Simulation summary

| Compound | System | Functional | Remark | Thermochemical threshold energy at 0 K [eV] |
|---|---|---|---|---|
| the gas-phase dissociative ionization e⁻ + SnMe(OMe)2 → Sn(OMe)2 + CH3⁺ + 2 e⁻ | - | B2GP-PLYP-D3(BJ)//ωB97X-D3(BJ) | not checked against measurements | 10.43 |
| gas-phase dissociative electron attachment e⁻ + SiMeCl → SiMe⁻ + Cl | - | PBE0-D3(BJ)//ωB97X-D3(BJ) | not checked against measurements | 3.59 |
| gas-phase dissociative ionization e⁻ + AlMe2(OEt) → AlMe2⁺ + OEt + 2 e⁻ | - | CCSD(T)//ωB97X-D3(BJ) | not checked against measurements; a structure keeps a stray imaginary mode | 11.25 |
| OH⁻ formation from TiF3(OH) by gas-phase DEA with loss of neutral TiF3 | - | r2SCAN-D4//ωB97X-D3(BJ) | not checked against measurements | 3.15 |
| gas-phase ion-pair formation e⁻ + IrMe(CO) → Ir(CO)⁺ + CH3⁻ + e⁻ | - | B2GP-PLYP-D3(BJ)//ωB97X-D3(BJ) | not checked against measurements; includes a large, rough spin-orbit shift | 11.23 |
| dissociative electron attachment to gas-phase CrOCl yielding CrCl⁻ + O | - | ωB97M-V//ωB97X-D3(BJ) | not checked against measurements; unsure, as CCSD(T) disagrees; a ground state's spin is unsure | 3.60 |
| the gas-phase dissociative ionization e⁻ + In(NHMe) → In⁺ + NHMe + 2 e⁻ | - | ωB97M-V//ωB97X-D3(BJ) | not checked against measurements | 8.43 |
| gas-phase dissociative ionization e⁻ + MoO2(acac) → MoO(acac) + O⁺ + 2 e⁻ | acac: acetylacetonato | r2SCAN-D4//ωB97X-D3(BJ) | not checked against measurements; a ground state's spin is unsure | 20.38 |
| gas-phase dissociative ionization e⁻ + SbMe2(NHMe) → SbMe2 + NHMe⁺ (rearranged) + 2 e⁻ | - | PBE0-D3(BJ)//ωB97X-D3(BJ) | not checked against measurements | 8.48 |
| dissociative electron attachment to gas-phase IF7 yielding IF6⁻ + F | - | B2GP-PLYP-D3(BJ)//ωB97X-D3(BJ) | not checked against measurements | -3.89 |
| gas-phase dissociative electron attachment e⁻ + PCl2(NEt2) → PCl2 + NEt2⁻ | - | ωB97M-V//ωB97X-D3(BJ) | not checked against measurements | 2.46 |
| gas-phase dissociative ionization e⁻ + AlMe2(NHtBu) → AlMe(NHtBu)⁺ + CH3 + 2 e⁻ | - | ωB97M-V//ωB97X-D3(BJ) | not checked against measurements | 9.36 |
| gas-phase dissociative ionization e⁻ + AlMe2Br → AlMe2 + Br⁺ + 2 e⁻ | - | CCSD(T)//ωB97X-D3(BJ) | not checked against measurements | 16.24 |
| gas-phase dissociative electron attachment e⁻ + dmbd → CH3C(CH2)C(CH2)2⁻ + H | parent molecule: 2,3-dimethyl-1,3-butadiene | PBE0-D3(BJ)//ωB97X-D3(BJ) | not checked against measurements | 3.12 |
| gas-phase dissociative ionization e⁻ + Hdmae → CH2NMe2⁺ + CH2OH + 2 e⁻ | parent molecule: 2-dimethylaminoethanol | CCSD(T)//ωB97X-D3(BJ) | - | 8.87 |
| gas-phase dissociative ionization e⁻ + GeMe(OH) → GeMe + OH⁺ + 2 e⁻ | - | B2GP-PLYP-D3(BJ)//ωB97X-D3(BJ) | not checked against measurements | 17.33 |
| dissociative electron ionisation of an isolated YF2 molecule giving neutral YF, F⁺ and 2 outgoing electrons | - | ωB97M-V//ωB97X-D3(BJ) | not checked against measurements | 23.63 |
| the gas-phase dissociative electron attachment e⁻ + Se(SiMe3)2 → Se(SiMe3)⁻ + SiMe3 | - | r2SCAN-D4//ωB97X-D3(BJ) | not checked against measurements | 0.99 |
| reaction C2H5I(g) + e⁻ → CH3CHI⁺(g) + H(g) + 2e⁻ | parent molecule: iodoethane | ωB97M-V//ωB97X-D3(BJ) | - | 11.78 |
| neutral Cl loss channel in DEA to gaseous BCl3(NH3) leaving BCl2(NH3)⁻ as a loosely bound complex | - | CCSD(T)//ωB97X-D3(BJ) | not checked against measurements | 4.38 |
| the gas-phase dissociative electron attachment e⁻ + RhFCl → RhCl + F⁻ | - | B2GP-PLYP-D3(BJ)//ωB97X-D3(BJ) | not checked against measurements | 0.54 |
| gas-phase dissociative electron attachment e⁻ + GaMe(nPr) → GaMe + nPr⁻ | - | r2SCAN-D4//ωB97X-D3(BJ) | not checked against measurements | 1.44 |
| electron-induced dipolar dissociation of gaseous CoCl2(NH2) into Cl⁻ and CoCl(NH2)⁺ | - | B2GP-PLYP-D3(BJ)//ωB97X-D3(BJ) | not checked against measurements; an electronic state is unsure; a ground state's spin is unsure | 7.61 |
| gas-phase dissociative electron attachment e⁻ + Rh(MeCp) → Rh + MeCp⁻ | - | r2SCAN-D4//ωB97X-D3(BJ) | not checked against measurements; a ground state's spin is unsure; an atom's spin-orbit lowering may be too small | 1.52 |